Task: estimate the r2SCAN+D3(BJ) result for a 2D sheet of hafnium disulphide in R-3m (3-layer-thick film).
Answer: cleavage energy Ecl 0.32 J/m^2

Q: What does PBEsol give for ZnIr2Sn2 in P-3m1 (remark: without LO-TO splitting)?
A: The ω_max(Γ) is 194 cm^-1.

Task: estimate the PBEsol result for Sb substituting for Pd in PdIn in Pm-3m (1 in 16).
Answer: substitutional energy 2.65 eV

Task: estimate the SOGGA result for the (010) surface plane of wolframite-type gallium orthotantalate in P2/c (film thickness 5.6 Å) (remark: doubtful: the cells may differ in a second way, such as a distortion that only some of them made, so their differences needn't come from the stated change).
Answer: calculated minimum direct energy gap 3.704 eV

Q: What does r2SCAN give for Ba4LiAg3Cu4As8 in I-42m?
A: The volume per atom is 21.3 Å3/atom.

Task: estimate the r2SCAN result for silver at the iridium position (14-fold site) in RuIr2NiAl4 in P4mm (site fraction 1/8).
Answer: a-axis lattice constant 2.996 Å, cell length c 11.68 Å, average distance from the dopant site to its 14 nearest neighbors 2.789 Å and lattice volume change on a per-atom basis 1.123 %

Task: estimate the HSE06 result for the (100) surface plane of Ir2CoZn in I-4m2 (film thickness 3.7 Å).
Answer: magnetic moment per atom 0.30 μ_B/atom

Task: estimate the HSE06 result for the (001) surface plane of SnGe3 in Cmcm (H-terminated 6.3 Å slab).
Answer: E_vac − E_VBM 4.89 eV

Task: estimate the HSE06 result for the (001) surface of YRu4P2 in P42/mnm (9.4 Å film) (remark: doubtful: it includes the strain energy of another functional's geometry).
Answer: surface energy γ 2.45 J/m^2

Task: estimate the PBEsol result for SrCdH4F8 in F222 (remark: doubtful).
Answer: directionally averaged hole effective mass (harmonic mean) 9.278 mₑ

Q: What does r2SCAN give for a neutral Pd vacancy in YAgPd6O8 in Pm-3 (32-atom cell, from the pure elements)?
A: The formation energy E_f is 1.52 eV.

Q: What does r2SCAN give for K2MnH6 in Fm-3m (remark: doubtful)?
A: The directionally averaged hole effective mass (harmonic mean) is 3.023 mₑ.

Q: What does r2SCAN give for WMnFe4 in F-43m?
A: The N(E) within ~0.4 eV of EF is 0.580 states/eV per atom, the spin polarisation near the Fermi level is -1.14 % and the largest local spin magnetic moment μ_spin is 3.571 μ_B.

Q: What does r2SCAN give for a neutral nitrogen interstitial in GdCo2Si2 in I4/mmm (supercell of 40 atoms)?
A: The N(E) within ~0.4 eV of EF is 0.488 states/eV per atom, the spin polarisation near the Fermi level is 8.54 %, the total spin magnetic moment of the cell is 1.689 μ_B and the largest local spin magnetic moment μ_spin is 6.862 μ_B.

Q: What does B3LYP give for bismuth at the plutonium position in Rb2PuCl6 in P-3m1 (with 25% bismuth)?
A: The calculated largest energy gap near the Fermi level is 1.587 eV, the total spin magnetic moment of the cell is 11 μ_B and the largest local spin magnetic moment μ_spin is 4.211 μ_B.

Task: estimate the HSE06 result for S substituting for N (next to 1 In and 5 Sc) in Sc2InN3 in P4/mmm (1 in 24).
Answer: calculated largest energy gap near the Fermi level 0.992 eV and calculated highest occupied to lowest unoccupied eigenvalue gap 0.000 eV